Computed values

r2SCAN gives tetragonal Zr₂CrPt (space group P4/mmm, no. 123) a magnetisation of 0.11 T and a spin polarisation at Fermi level of -39 %. r2SCAN predicts that monoclinic Sr₂Pd₆SiSb (space group C2/m, no. 12) has a field gradient Vzz (Sr) of 2.02 ×10²¹ V/m², a field gradient's asymmetry (Sr) of 0.11, a quadrupole coupling size (Sr) of 14.9 MHz, a highest NQR line (Sr) of 2.48 MHz, a field gradient Vzz (Si) of -4.93 ×10²¹ V/m² and a field gradient's asymmetry (Si) of 0.31. r2SCAN+U gives rhombohedral K₂MnNb₆Cl₁₈ (space group R3̄, no. 148) a hole mass (in the ab plane) of 17 m_e and a hole mass (along c) of 4.9 m_e. r2SCAN predicts that tetragonal La₂Pd₄CuZn₃ (space group P4̄m2, no. 115) has a mean Bader basin volume (La) of 22.0 Å³, a mean Bader basin volume (Pd) of 21.5 Å³, a mean Bader basin volume (Cu) of 15.3 Å³ and a mean Bader basin volume (Zn) of 14.9 Å³.